First-principles data

CdBe₃Se₃Te (space group #160); r2SCAN meta-GGA; computed bandgap energy 2.2 eV
TlMgScI₂Br₄ (space group #5); HSE06 hybrid DFT; computed bandgap energy 3.9 eV